{"compound": "TiS2", "space_group": "R-3m", "system": "F on S's site, in the growth that favours it most", "method": "r²SCAN+rVV10 with HSE06 band edges", "formation energy with Fermi level in mid gap [eV]": 0.50}
{"compound": "InGaZnO4", "space_group": "P2/m", "system": "nearest-neighbor H_i–V_O pair, ordered alloy phase", "method": "HSE06", "net spin moment (charge +1) [μB]": 0}
{"compound": "BaMg2Bi2", "space_group": "P-3m1", "system": "V_Bi center", "method": "r²SCAN+rVV10 with HSE06 band edges", "remark": "further charges may be stable", "transition level above valence band (+1/0) [eV]": 1.12, "transition level below conduction band (+1/0) [eV]": 0.00}
{"compound": "TiSn4O10", "space_group": "P-1", "system": "(-112) surface, ending in 5 O over Ti2Sn8O10, from the bulk band edges", "method": "HSE06", "electron affinity [eV]": 5.3}
{"compound": "LaBi2O4I", "space_group": "P4/mmm", "system": "(001) surface, ending in half a plane of I over Bi, from the bulk band edges", "method": "r2SCAN", "ionization potential [eV]": 6.9}
{"compound": "zinc blende AlAs", "system": "Sn hopping between interstitial positions, charge state +2", "method": "RPA+ on HSE06's orbitals", "migration barrier (in all three dimensions) [eV]": 0.99}
{"compound": "zinc blende GaAs", "system": "nearest-neighbor V_As–B_Ga pair", "method": "HSE06", "remark": "the host may rearrange around B_Ga–v_As(-1); B_Ga–v_As can rearrange into a lower defect", "net spin moment (charge -1) [μB]": 0}
{"compound": "Ag2SiO3", "space_group": "P2_12_12_1", "system": "V_O⁰ center, 4a site (0.1, 0.94, 0.96), O-rich conditions", "method": "r2SCAN", "unrelaxed formation energy [eV]": 4.61, "change of net moment [μB]": 0.0}
{"compound": "PbNb3S6", "space_group": "P6_3/mcm", "system": "(10-11) facet, S termination above Nb, S and Pb", "method": "r2SCAN", "work function [eV]": 4.1}
{"compound": "Rb2CuTaSe4", "space_group": "Fddd", "system": "Mg_Cu center", "method": "HSE06", "transition level above valence band (+1/0) [eV]": 2.11, "transition level below conduction band (+1/0) [eV]": 0.80, "transition level above valence band (0/-1) [eV]": 2.57, "transition level below conduction band (0/-1) [eV]": 0.34}
{"compound": "wurtzite GaN", "system": "nearest-neighbor Li_Ga–Li_Ga pair", "method": "HSE06", "remark": "Li_Ga–Li_Ga(-4) may not be converged", "transition level above valence band (-3/-4) [eV]": 2.85, "transition level below conduction band (-3/-4) [eV]": 0.35}
{"compound": "Cd3Se2S", "space_group": "Cc", "system": "self-trapped hole (STH)", "method": "r²SCAN+rVV10", "remark": "no self-trapped carrier was found", "trapping energy [eV]": 0.00}
{"compound": "HfO2", "space_group": "Pca21", "system": "Si on Hf's site next to interstitial O", "method": "HSE06", "binding energy (positive if they attract) (Fermi level at mid-gap) [eV]": 1.03, "binding energy (positive if they attract) (between neutral defects) [eV]": 0.97}
{"compound": "Yb3AuIn3Ge2", "space_group": "P-62m", "system": "(0001) facet, In3Ge2 termination above Yb3Au", "method": "r2SCAN", "work function [eV]": 4.7}
{"compound": "KNdS2", "space_group": "R-3m", "system": "Cl on S's site", "method": "r²SCAN+rVV10 with HSE06 band edges", "remark": "4f levels left out", "transition level above valence band (+1/0) [eV]": 3.07, "transition level below conduction band (+1/0) [eV]": 0.06}
{"compound": "Sr(H2PO2)2", "space_group": "C2/c", "system": "(110) facet, H termination above a half layer of O and P, from the bulk band edges", "method": "r²SCAN+rVV10", "electron affinity [eV]": 1.1}
{"compound": "wurtzite AlN", "space_group": "P6_3mc", "system": "Fe_Al center", "method": "r²SCAN with HSE06 band edges", "transition level above valence band (+2/+1) [eV]": 0.35, "transition level below conduction band (+2/+1) [eV]": 5.25, "transition level above valence band (+1/0) [eV]": 0.99, "transition level below conduction band (+1/0) [eV]": 4.61, "transition level above valence band (0/-1) [eV]": 3.74, "transition level below conduction band (0/-1) [eV]": 1.86, "observed": "AlN (P63mc): defect level above the valence band = 3 eV (polycrystal, for Fe, acceptor, (-/0) transition, photoluminescence excitation spectroscopy)"}
{"compound": "BaSnF6", "space_group": "R-3", "system": "(01-12) facet, F termination above F, from the bulk band edges", "method": "r2SCAN", "electron affinity [eV]": 3.6}
{"compound": "CrB-type NiB", "system": "dilute solid solution of aluminum", "method": "r2SCAN", "remark": "it replaces Ni", "heat of solution at saturation [eV]": 1.86, "change of volume [Å³ per solute atom]": 4.0}
{"compound": "YAl3N4", "space_group": "Cm", "system": "V_N center, crystallographic site 2a located at 0.57, 0, 0.27", "method": "r²SCAN with HSE06 band edges", "remark": "further charges may be stable", "transition level above valence band (+3/+2) [eV]": 0.67, "transition level below conduction band (+3/+2) [eV]": 3.04, "transition level above valence band (+2/+1) [eV]": 1.58, "transition level below conduction band (+2/+1) [eV]": 2.13, "transition level above valence band (+1/0) [eV]": 2.61, "transition level below conduction band (+1/0) [eV]": 1.10}
{"compound": "α-quartz SiO2", "system": "nearest-neighbor Cu_i–C_O pair", "method": "PBE0", "remark": "the host may rearrange around C_O–Cu_i(-3); C_O–Cu_i(-3) may not be converged", "transition level above valence band (-1/-3) [eV]": 7.87}
{"compound": "CdGaSbSe", "space_group": "R3m", "system": "(01-18) facet, Se termination above CdGaSb, from the bulk band edges", "method": "HSE06", "electron affinity [eV]": 4.3}
{"compound": "ordered Ga0.75Al0.25N", "space_group": "P-43m", "system": "Mg_Al center", "method": "DD-RSH-CAM", "remark": "further charges may be stable", "transition level above valence band (0/-1) [eV]": 0.91, "transition level below conduction band (0/-1) [eV]": 3.23}
{"compound": "TlF3", "space_group": "Pnma", "system": "(031) facet, Tl termination above 2 F, from the bulk band edges", "method": "HSE06", "electron affinity [eV]": 7.2}
{"compound": "diamond cubic Si", "system": "nearest-neighbor V_Si–Ga_Si pair", "method": "r2SCAN", "lowest energy found relative to the nearest pair (charge -1, 3.85 Å apart) [eV]": 0.58, "lowest energy found relative to the nearest pair (charge -1, 4.52 Å apart) [eV]": 0.90, "lowest energy found relative to the nearest pair (charge -1, 5.45 Å apart) [eV]": 0.90}
{"compound": "monoclinic Ga2O3", "system": "nearest-neighbor V_O–V_Ga pair", "method": "r2SCAN", "remark": "v_Ga–v_O can rearrange into a lower defect; the host may rearrange around v_Ga(-2); v_Ga can rearrange into a lower defect", "binding energy (positive if they attract) (v_Ga(-2) + v_O(+2) → v_Ga–v_O(0)) [eV]": 3.37}
{"compound": "A15 Zr3Au", "system": "(110) facet, a half layer of Au termination above Zr", "method": "r2SCAN", "work function [eV]": 3.9}
{"compound": "Mo2NCl7", "space_group": "P-1", "system": "(10-1) facet, a half layer of N termination above 2 Cl, 2 Cl, MoCl2, Mo, 2 Cl, Mo, MoCl2, 2 Cl, 2 Cl, 2 N, 2 Cl, 2 Cl, MoCl2 and Mo, from the bulk band edges", "method": "HSE06", "electron affinity [eV]": 6.0}
{"compound": "Ti4P3", "space_group": "I-43d", "system": "(110) surface, ending in half a plane of Ti over TiP", "method": "r2SCAN", "outer atoms move out from slab middle (Ti) [Å]": -0.32}
{"compound": "BexV1−xSe (x = 0.933)", "space_group": "F-43m", "system": "configurationally random alloy", "method": "HSE06", "calculated band gap [eV]": 1.8}
{"compound": "Rb2BeF4", "space_group": "Pnma", "system": "(001) facet, Rb termination above 2 F", "method": "r2SCAN", "outer atoms move out from slab middle (Rb) [Å]": -0.06}
{"compound": "ordered Mg0.75Zn0.25O", "space_group": "Cm", "system": "V_O center, crystallographic site 2a located at 0.3, 0, 0.3", "method": "r²SCAN with HSE06 band edges", "remark": "further charges may be stable", "zero phonon line (hole capture at charge +1) [eV]": 2.20, "relaxation energy (hole capture at charge +1) [eV]": 1.24, "mean phonon energy (hole capture at charge +1) [meV]": 39, "lower bound on the Huang Rhys factor (hole capture at charge +1)": 31.9, "classical barrier to nonradiative capture (hole capture at charge +1) [eV]": 0.19, "emission peak if radiative (hole capture at charge +1) [eV]": 0.96}